With RPBE//rev-vdW-DF2, we obtain for the reaction HCOOH* → HCO* + OH* on Ir(111) precovered with 1.9 (MeCp) per nm² (slab area 1.61 × 10⁻¹⁴ cm² per cell) (remark: any barrier to entering the layer is left out) an apparent activation barrier, referenced to the gas-phase reactant of 0.85 eV. Calculations on a surface O atom (bonded to H and Ti, and to Al of the adsorbate; donating an H bond to O; 0.1 Å below the adsorbate-free surface's top heavy atom) beside the adsorbed product of the step O-H* + AlMe3 → O-AlMe2* + CH4 on hydroxyl-covered anatase TiO$_{2}$(001) with a terminal OH density of 4.7 × 10¹⁴ cm⁻² (coverage = 0.78/nm2) with r2SCAN ΔSCF on r2SCAN+rVV10 geometries (remark: its lab check passed, but had no case like this; the real surface's full reconstruction is left out; the product may have lower forms) yield an O 1s core ionization energy (relative to the vacuum level of the surface with no adsorbate, calibrated using one experimental peak) of 537.07 eV, an O 1s BE shift from the substrate signal of 1.42 eV, an initial-state O 1s chemical shift referenced to the substrate signal of 0.20 eV and a final-state contribution to the O 1s core-level shift relative to the substrate peak of 1.22 eV. Calculations on a Ga atom (neighbours O at 1.83, 1.85, 1.86 and 1.89 Å; nearest metal In at 3.00 Å; 3.92 Å from the defect) at an O vacancy holding one H (charge 0; as H on metal; the missing O was bonded to 2 In, 1 Ga and 1 Zn; nearest metals Ga at 1.8 Å, Zn at 2.0 Å, In at 2.3 Å, In at 3.6 Å and In at 3.7 Å) in non-crystalline InGaZnO$_{4}$ formed by cooling at 270 kelvin per picosecond with HSE06 on r2SCAN geometries (remark: not checked against measurements; a learned potential made the glass; this method's Ga and In couplings were 30 to 70% too small in two measured radicals; the isotropic part lacks core polarization; this form is never the stable one in HSE06) yield an a$_{iso}$ for ⁶⁹Ga of 64.7 MHz, a principal ⁶⁹Ga hyperfine coupling constant of smallest magnitude of 61.8 MHz, a principal ⁶⁹Ga HFCC (middle in magnitude) of 62.4 MHz and a principal ⁶⁹Ga hyperfine coupling constant of largest magnitude of 70.0 MHz. With RPBE//rev-vdW-DF2, we obtain for atomic H adsorbed on Ru(10-15) precovered with 0.6 cymene per nm² (1.69 nm² cell, cymene: p-cymene) (remark: the same calculation in rev-vdW-DF2 missed its lab check on clean surfaces; the search may have missed a lower arrangement of the layer) a formation energy referenced to gas-phase H$_{2}$ of -0.57 eV. Calculations on the gas-phase conversion of InCl$_{2}$I to InClI$_{2}$ via protonolysis by HI with release of HCl with ωB97M-V//ωB97X-D3(BJ) (remark: this method missed its lab check on activation energies) yield an activation enthalpy ΔH‡ at 298 K for the singlet pathway from isolated reactants of -9.9 kJ/mol. Calculations on an O atom (bonded to 3 Ga; 3.98 Å from the defect) at interstitial H (charge -1; as a hydroxyl; nearest metals Ga at 2.5 Å, Ga at 2.5 Å, Ga at 2.6 Å, Ga at 2.6 Å and Ga at 3.0 Å) in amorphous In-Ga oxide (In:Ga = 1:5) with r2SCAN (remark: such values missed their lab check; a learned potential made the glass; metals trap two of the electrons, and in HSE06 such forms are almost never as stable as charge +1) yield a ¹⁷O NMR quadrupolar coupling parameter C_Q of 4.21 MHz and an EFG asymmetry parameter η of 0.57. With r2SCAN + transition-state theory, we obtain for H at an interstitial site in a-Ga$_{2}$O$_{3}$ (180-atom supercell, sample 4) (remark: a learned potential made the glass; not checked against measurements) a H/D diffusivity ratio, D$_{H}$/D$_{D}$, at 100 °C of 1.6, a H/D diffusivity ratio, D$_{H}$/D$_{D}$, at 200 °C of 1.4, a H/D diffusivity ratio, D$_{H}$/D$_{D}$, at 300 °C of 1.4 and a H/D diffusivity ratio, D$_{H}$/D$_{D}$, at 400 °C of 1.4. With rev-vdW-DF2, we obtain for the reaction SiCl* → Cl* + Si* on Si-terminated tetragonal WSi2(112) precovered with 12.1 O per nm² (slab area 1.24 × 10⁻¹⁴ cm² per cell) (remark: not checked against measurements; the surface itself rearranges; the layer rearranges into a higher form than its reference, and a lower one may exist; an adsorbed state may be short-lived; may include a further rebuilding of the surface; the products may have a lower form, or attract) a reaction energy E$_{rxn}$, non-interacting separate adsorbates of -0.30 eV. Calculations on an O atom (bonded to 3 In and 1 Zn; 3.49 Å from the defect) at interstitial H (charge +1; as a hydroxyl; nearest metals In at 2.6 Å, Zn at 2.7 Å, In at 2.8 Å, Zn at 2.9 Å and In at 3.0 Å) in amorphous mixed oxide of indium, gallium and zinc in the atomic proportions 1:2:1 with r2SCAN (remark: not checked against measurements; a learned potential made the glass; without the cell's charged background, about 0.2 eV higher per unit of positive charge; with the core hole its sign may differ) yield an O 1s XPS binding energy shift (initial-state approximation) referenced to the mean of all O sites in the defect-free film of 0.01 eV and an initial-state O 1s core-level binding energy shift relative to the same atom in the defect-free structure of 0.14 eV. With r2SCAN, we obtain for Sc at the Hf position in ferroelectric orthorhombic hafnium oxide (M$_{tot}$ = 2 μ_B at q = +1, M$_{tot}$ = 1 μ_B at q = 0) (remark: the same atoms are lower as another defect; one charge would lose its carrier to a band; the host itself traps this carrier about as well; this method missed its lab check) a trap level E$_{t}$ − E$_{v}$ (+/0) of -0.10 eV and a trap depth E$_{c}$ − E$_{t}$ (+/0) of 5.03 eV. Calculations on SiHCl$_{3}$* → SiCl$_{3}$* + H* on Ni/Si-terminated NiSi(111) with 8.6 preadsorbed CO per nm² (slab area 1.16 × 10⁻¹⁴ cm² per cell) with harmonic transition-state theory on RPBE//rev-vdW-DF2 (remark: the surface itself rearranges; may be too fast, as any rise to the separated fragments isn't counted) yield a log10 γ (reaction probability per gas-phase collision with the surface, no blocking by the layer, 300 °C) of -33.2. Calculations on an O atom (neighbours Zn at 2.05 Å (which has 4 O), In at 2.14 Å (5 O), In at 2.23 Å (6 O), In at 2.25 Å (5 O)) in amorphous In-Zn oxide (In:Zn = 2:1) (defect-free, quenched sample 2, 1 eV broadening, energy scale calibrated to ZnO's measured peak) with LAK with a full core hole on r2SCAN geometries (remark: not checked against measurements; a learned potential made the glass) yield an O K-edge XAS cross section at the maximum of the sole peak of 1.07 Mb. With LDA, we obtain for polar orthorhombic (Pca21) ZrO2 with Sc on 6.25% of the cation sites and W on 3.12% of the cation sites (stress-free, one quasi-random Zr29Sc2WO64 cell, uniform polarization reversal with the polar and spacer layers swapping roles) (remark: not checked against measurements) an energy of the polarization-reversed state with respect to the starting state, for a fixed dopant arrangement of 0.8 meV per formula unit and a spontaneous polarisation along c, taken as half the switched charge of 56.2 μC cm⁻². With r2SCAN ΔSCF on r2SCAN+rVV10 geometries, we obtain for a surface N atom (bonded to 2 Si, and to W of the adsorbate; 0.3 Å below the adsorbate-free surface's top heavy atom; one of 2 alike) beside the adsorbed product of the step WF5* → WF4* + F* (earlier: WF6 dissociates at its bond to F) on clean β-Si$_{3}$N$_{4}$(0001) surface (coverage = 0.67/nm2) (remark: its lab check passed, but had no case like this; the surface is metastable, as it has a lower form; the product may have lower forms) an initial-state N 1s chemical shift referenced to the substrate signal of 1.07 eV. Calculations on a periodically ordered alloy containing 1 Mn_Ga per 8 Ga lattice sites in GaAs (gallium arsenide) (F$\bar{4}$3m, No. 216) (Ga$_{7}$MnAs$_{8}$ (F$\bar{4}$3m), uncharged cell, pure shear stress on (111) along [11$\bar{2}$], other stresses zero) with r2SCAN yield a Cauchy shear stress at 21% shear strain of 4.42 GPa, a Cauchy shear stress at 24.5% shear strain of 4.84 GPa, a Cauchy shear stress at 28% shear strain of 5.19 GPa, a Cauchy shear stress at 31.5% shear strain of 5.42 GPa, a Cauchy shear stress at 33.3% shear strain of 5.44 GPa and a Cauchy shear stress at 35% shear strain of 5.43 GPa. Calculations on a Ga atom (bonded to 4 O; 2.89 Å from the defect) at an O vacancy holding one H (charge +1; as H on metal; the missing O was bonded to 2 Ga and 1 Zn; nearest metals Ga at 1.7 Å, Ga at 2.2 Å, Zn at 2.7 Å, Ga at 2.9 Å and Ga at 3.5 Å) in amorphous mixed oxide of indium, gallium and zinc in the atomic proportions 1:4:1 with r2SCAN (remark: such values missed their lab check; a learned potential made the glass) yield a quadrupole interaction constant C_Q of the ⁷¹Ga nucleus of -17.2 MHz and an EFG asymmetry parameter η of 0.10. Calculations on interstitial C in TaN (P-62m) (C takes a site of N and pushes that atom out, under 1 bar each of CH4 and H2, if no compound forms) with PBEsol on rescaled r2SCAN geometries (remark: not checked against measurements; the lowest interstitial has a host atom off its site, which may take a high barrier to reach; in the undisturbed crystal it would dissolve less, bind to vacancies much more strongly and perhaps move faster) yield a log10 of the carbon solubility (atoms per host atom) at 100 °C of -34.8, a log10 of the carbon solubility (atoms per host atom) at 400 °C of -16.8 and a log10 of the carbon solubility (atoms per host atom) at 800 °C of -8.2. Calculations on the band of the Si-N stretch of NH2 bonded to Hf and Si (one mode per cell) at the reacting site after the step N-H* + Hf(NEtMe)4 → N-Hf(NEtMe)3* + HNEtMe on α-cristobalite SiO$_{2}$(101) surface with 4.9 NH$_{2}$/nm² (computational cell 1.6 nm² in area) with PBEsol (remark: one of several forms of this termination; the product may have lower forms) yield a mean length of the bonds involved in the stretch of 1.760 Å. With rev-vdW-DF2, we obtain for the reaction Rh(CH2CHCH2)(CO)* → Rh(CO)* + CH2CHCH2* on Al/Rh-terminated RhAl(110) precovered with 4.9 AlCl per nm² (1.01 nm² cell) (remark: this method missed its lab check on clean surfaces' barriers; an adsorbed state may be short-lived) a forward activation barrier from the adsorbed reactant of 0.54 eV. Calculations on a Zn atom (bonded to 4 O; 2.40 Å from the defect) at interstitial H (charge -1; as H on metal; nearest metals Zn at 1.7 Å, Zn at 1.8 Å, Zn at 1.9 Å, Zn at 2.4 Å and Ga at 3.1 Å) in amorphous In-Ga-Zn oxide (In:Ga:Zn = 1:3:6) with HSE06 on r2SCAN geometries (remark: such values missed their lab check; a learned potential made the glass; usually not the lowest form at this charge; includes a lasting rearrangement of the glass) yield an electric quadrupole interaction constant C_Q(⁶⁷Zn) of 18.7 MHz. With r2SCAN-D4 on a saddle from the learned potential OrbMol-v2, we obtain for the gas-phase protolysis Ru(CH3)Cp(CO)2 + HCOOH → Ru(HCOO)Cp(CO)2 + CH4 (remark: not checked against measurements; DFT didn't confirm this saddle) a saddle-point electronic energy relative to the reactant asymptote on the singlet PES (step 2 of 2) of 101.7 kJ/mol. Calculations on Cl trapped at a vacancy of Mo in MoP (P-6m2) (Cl next to 2 Mo and 6 P) with RPBE on rescaled r2SCAN geometries (remark: not checked against measurements) yield a binding energy E$_{b}$ between the vacancy and the Cl interstitial (zero-point vibrations omitted, positive if binding is favourable) of 3.46 eV and a Cl–vacancy binding energy (relative to interstitial Cl, positive for attraction, with r2SCAN ZPE correction) of 3.48 eV. Calculations on Y at the La position neighboring a missing O atom in hexagonal lanthanum oxide (charge +1, spin 1/2, on the O site with 6 La at a mean 2.73 Å, about Cs symmetry, nucleus: La with 7 O at 2.35 to 2.75 Å, 3.82 Å from the atom with the most spin) with r2SCAN on HSE06 geometries yield a spin-up minus spin-down electron count in the atom's Voronoi cell of 0.001 electrons. With r2SCAN, we obtain for Pd on Zr's site in ZrSiO4 (I41/amd) (remark: this charge state isn't settled) a nearest-neighbour Pd–O distance, charge state +2 of 1.93 Å, a displacement of Pd from the lattice site in charge state +2 of 0.45 Å, a nearest-neighbour Pd–O distance, charge state +1 of 1.97 Å and a displacement of Pd from the lattice site in charge state +1 of 0.44 Å. With LDA, we obtain for anatase-type TiO$_{2}$ with S occupying 1 of the O sites in 16 formula units (stress-free, space group Pm, the ideal anatase cell's axes a ≤ b) (remark: not checked against measurements; functionals give different space groups) an a of 3.746 Å, a unit-cell dimension b of 3.774 Å, a unit-cell dimension c of 9.522 Å, a V/Z of 33.65 Å^3 and a largest deviation of α, β or γ from 90° of 0.4 °. With r2SCAN+rVV10, we obtain for wurtzite-type ZnO with manganese substituted on 25% of the cation sites (σ = 0, Zn$_{36}$Mn$_{12}$O$_{48}$ SQS (one configuration), lowest path found for P reversal of 48 f.u., no constraint on the path) (remark: not checked against measurements; an electronic state is unsure; a structure has almost no gap, so the k-mesh may be too coarse) a ferroelectric switching energy barrier of 62.7 meV per formula unit. Calculations on SiHMe3 adsorbed on fluorinated wurtzite ZnO(10-10), with 11.9 F per nm² (associative (non-dissociative) adsorption at 0.75 nm⁻²) with r2SCAN+rVV10 (remark: the surface is metastable, as it has a lower form) yield a min. d(H–Zn), adsorbate H to surface Zn of 1.88 Å, a maximum adsorption-induced Si–H bond length change of 0.056 Å and a maximum adsorption-induced Si–C bond length change of -0.012 Å. With RPBE//r2SCAN+rVV10, we obtain for the reaction SiH2Cl* → SiH2* + Cl* (decomposition of an adsorbed fragment; the group's Cl moves to a surface Si atom that is three or more bonds from its site, and its Si atom bonds to a surface Si atom that is two bonds from its site) at the two atoms of one dimer (Ge-SiH2Cl and Ge-Cl) on otherwise clean Si(001)-2×1 (2.36 nm² cell) (remark: r2SCAN+rVV10 missed its lab check on barriers; a state with two lone dangling bonds may have a lower, spin-polarized form; the reference surface relaxed to a lower form) a barrier height of 0.70 eV and a backward reaction barrier of 0.98 eV. With r2SCAN, we obtain for sulfur on the silicon site at the undissociated 60° dislocation in Si (silicon) (Fd$\bar{3}$m, No. 227) (Burgers vector 1/2⟨110⟩, line along ⟨110⟩, glide plane (111), core structure: glide set, with a 5/7 ring and its core atoms paired along the line, one defect per 15.4 Å of line) (remark: this method missed its lab check) a dislocation binding energy of the defect with charge 0, positive if attractive of 1.95 eV. Calculations on Sn at the B position in HfB$_{2}$ (hafnium diboride) (P6/mmm, No. 191) with r2SCAN yield a Bader charge on Sn of -0.58 e, a local magnetic moment on Sn of 0 μB, a relaxation volume of 19.5 Å^3, a d$_{min}$(Sn-B) of 2.09 Å and a d$_{min}$(Sn-Hf) of 2.65 Å. Calculations on a Si vacancy near the Al$_{2}$O$_{3}$/Si(001) interface (4.6 Å into the Si from interface 2, the lower (001) face of Si against Al2O3, at a site bonded to 4 Si) with HISS (remark: one site in one model; the same calculation in HSE06 missed its lab check) yield a disproportionation energy U_eff for 2 D^q → D^(q+1) + D^(q−1), q = +1 of 0.49 eV. With r2SCAN molecular dynamics, we obtain for the recoil ejection of F from the surface of GaN(10$\bar{1}$0) terminated by one F per surface Ga atom and one H per surface N atom (individual trajectory of fluorine recoiling perpendicularly outward from the very top of the slab, initial kinetic energy 6.153 eV, 1 F–Ga bond to the surface, 0 K, 0.99 nm² cell) an atomic-sphere magnetic moment of the F at t = 7.09 fs of 0.00 μB, an atomic-sphere magnetic moment of the F at t = 15.47 fs of 0.00 μB, an atomic-sphere magnetic moment of the F at t = 24.47 fs of 0.00 μB, an atomic-sphere magnetic moment of the F at t = 37.97 fs of 0.48 μB, an atomic-sphere magnetic moment of the F at t = 52.97 fs of 0.59 μB and an atomic-sphere magnetic moment of the F at t = 69.47 fs of 0.64 μB.